Simulation summary

## cleavage of SiH2(NH2)-H at its Si-H bond by the OH⁻ anion in water, a cluster model of hydrogen-rich nitride or polysilazane, associative attack at 1 molar etchant, with 3 more water molecules included explicitly
ωB97M-V/SMD//B3LYP-D4 results
remark: this method missed its lab check
gas-phase electronic part of the Gibbs energy barrier at 25 °C: -54.0 kJ/mol
continuum solvation part of the Gibbs energy barrier at 25 °C: 39.0 kJ/mol
zero-point part of the Gibbs energy barrier at 25 °C: 10.8 kJ/mol
thermal enthalpy part of the Gibbs energy barrier at 25 °C: -3.3 kJ/mol
entropic (-TΔS) part of the Gibbs energy barrier at 25 °C: 52.4 kJ/mol

## aqueous cleavage of the Ge-S bond of Ge(OH)3-SGeH3 (a cluster model of sulfur-passivated germanium) by HF, associative attack at 1 molar etchant, with 3 more water molecules included explicitly
ωB97M-V/SMD//B3LYP-D4 results
remark: this method missed its lab check
gas-phase electronic part of the Gibbs energy barrier at 25 °C: -18.3 kJ/mol
continuum solvation part of the Gibbs energy barrier at 25 °C: 31.8 kJ/mol
zero-point part of the Gibbs energy barrier at 25 °C: 2.2 kJ/mol
thermal enthalpy part of the Gibbs energy barrier at 25 °C: -1.5 kJ/mol
entropic (-TΔS) part of the Gibbs energy barrier at 25 °C: 56.0 kJ/mol